According to PBEsol (partly with r²SCAN force constants) + T-matrix and Boltzmann transport, H_C in diamond (carbon) (charge state +1, off-center H, free-carrier scattering neglected, defect concentration 1×10²⁰ cm⁻³) (remark: the same calculation in r2SCAN missed its lab check on dopants that give free carriers; from a small supercell, whose images affect the defect strongly) has an average rate of phonon scattering by defects at 4 THz from bond-stiffness changes alone of 0.62 ns⁻¹, an average rate of phonon scattering by defects at 6 THz from bond-stiffness changes alone of 4.3 ns⁻¹, an average rate of phonon scattering by defects at 8 THz from bond-stiffness changes alone of 56 ns⁻¹, an average rate of phonon scattering by defects at 12 THz from bond-stiffness changes alone of 100 ns⁻¹, an average rate of phonon scattering by defects at 16 THz from bond-stiffness changes alone of 170 ns⁻¹ and an average rate of phonon scattering by defects at 24 THz from bond-stiffness changes alone of 110 ns⁻¹.